First-principles data

r2SCAN run on BaYPd2Al4 (Amm2) finished: absorption cross section per unit volume of a small sphere in water from 400 to 700 nm = 20 μm²/μm³, absorption cross section per unit volume of a small sphere in water from 700 to 1350 nm = 7.1 μm²/μm³